Cs₂O₆BrCl (010) (Cm), 6.4 Å thin film | PBE+D4 (remark: doubtful: it includes the strain energy of another functional's geometry) | surface energy 0.24 J/m²